Simulation summary

FeTa₃ (Fm3̄m, cubic) / DFT (PBE) / density of states within about 0.4 eV of the Fermi level: 0.868 states/eV per atom / spin polarisation near the Fermi level: 0.09 % / largest spin moment on one atom: 0.473 μB / Drude plasma energy (mean over directions): 4.711 eV / resistivity times mean free path, ρλ (mean over directions): 10.96 10⁻¹⁶ Ω m² / energy of mixing from Ta and Fe in the Im-3m structure: 18.67 meV/atom